{"formula": "ferroelectric orthorhombic hafnium dioxide", "case": "titanium-for-hafnium substitution (Ti_Hf), total magnetic moment 1 μB for q = +1 and 0 μB for q = 0", "xc": "HSE06 hybrid DFT", "remark": "the same atoms are lower as another defect; such energies were too low in their lab check", "vertical emission energy if radiative (electron capture at charge +1) [eV]": 4.07, "vertical photoionization energy (hole release from charge +1) [eV]": 2.02}